Computed values

HLE17 run on β-cristobalite SiO₂ [#122], Re_Si, 1-in-16 replacement (remark: doubtful: the run may have ended in a false, metastable or unconverged electronic or spin state) finished: net spin magnetic moment per cell = 1.026 Bohr magnetons
DFT (PBEsol) run on YLuSb2O8 [C2] finished: static dielectric constant = 14.8